DFT results

1. orthorhombic AsTaO$_{4}$ (Pnc2, orthorhombic): MACE-MPA-0+D3(BJ) (machine-learned potential) volume 12.8 Å³/atom
2. BaTa2S6 (P-31m): SevenNet-l3i5 (machine-learned potential) volume 26.6 Å³/atom